Computed values

Calculations on HF₂⁻-induced splitting of GeF₃-OGe(OH)₃ (GeO₂ model cluster) at its Ge–O bond under aqueous conditions (associative pathway, 3 additional explicit waters, etchant concentration 1 mol/L) with ωB97M-V/SMD//B3LYP-D4 (remark: this method missed its lab check) yield a Gibbs energy barrier at 25 °C (largest rise from the reactants or any minimum reached first, even off the path) of 55.3 kJ/mol and a log10 of the Eyring rate per bond in s⁻¹ (25 °C, 1 mol/L of etchant) of 3.1.
Calculations on the reaction Si-Si + H2 → Si-H + H-Si of one molecule with one Si-Si bond in amorphous SiOₓ with x = 1.75 (modelled as Si40O70) (mean over 2 typical bonds) with PBE0-D3(BJ) on r2SCAN+rVV10 geometries (remark: the same calculation in r2SCAN+rVV10 missed its lab check on reaction energies; the glass is a bond-switching model; many such bonds gave no path) yield a reaction energy (from the free gas and the empty glass, negative if favourable) of 0.26 eV.